crystal; symmetry; system; theory; remark; stored energy of the relaxed damage [eV]
InGaZnO4; -; struck O lattice atom, layered, Ga/Zn-ordered structure, axes b < a < c, bonded to 3 In and 1 Zn, 182-atom cell at 0 K, kicked along [0.54 -0.85 1], 38° from pointing at a bonded neighbour, on a line that passes 0.7 Å from the O atom 4.7 Å ahead, one trajectory after a recoil of 18.8 eV; HSE06 on r2SCAN geometries; not checked against measurements; 6.12
Sb2Te3; -; struck Te lattice atom, quintuple-layer tetradymite, 6 bonded Sb, 140 atoms at 0 K with the r2SCAN+rVV10 lattice, PKA direction roughly 3° from [0001], 48° from pointing at a bonded neighbour, its line passing 2.4 Å from the Sb atom 2.1 Å ahead, a single 10.9 eV recoil event; DFT-r2SCAN; not checked against measurements; 3.60
AlSb; F-43m; struck Al lattice atom, primary knock-on atom with 4 bonds to Sb, initial kinetic energy 15.7 eV, directed along [1 1 0.17], 28° from head-on with a bonded neighbor, aimed 0.5 Å wide of the Al atom 4.3 Å ahead, one 144-atom simulation at 0 K; DFT-r2SCAN; not checked against measurements; 2.57
GaP; F-43m; struck Ga lattice atom, primary knock-on atom with 4 bonds to P, initial kinetic energy 11.9 eV, directed along [0.34 0.92 -1], 49° from head-on with a bonded neighbor, aimed 1.0 Å wide of the Ga atom 3.7 Å ahead, one 144-atom simulation at 0 K; RPBE on r2SCAN geometries; not checked against measurements; 5.65